crystal & theory & remark & thermochemical threshold energy at 0 K [eV] \\
\hline
gas-phase dissociative electron attachment e⁻ + Al(tBu)Cl2 → Al(tBu)Cl + Cl⁻ & ωB97M-V//ωB97X-D3(BJ) & not checked against measurements & 1.53 \\